When gaseous MnCp(CO)(PH3)⁺ (sextet, cation of: carbonyl(cyclopentadienyl)(phosphine)manganese) is calculated with ωB97M-V//ωB97X-D3(BJ) (remark: a ground state's spin is unsure), the E_elec(S = 3/2) − E_elec(S = 5/2) is 0.03 eV.